| compound | case | method | shortest non-bonded adsorbate Zr to surface H distance [Å] | largest adsorption-induced change in Zr-Cl bond length [Å] |
|---|---|---|---|---|
| adsorbed ZrCl4 on 4H-SiC(0001):H with every surface Si site bearing one H | molecular adsorbate, areal density 1.02 nm⁻² | r2SCAN+rVV10 | 3.37 | 0.002 |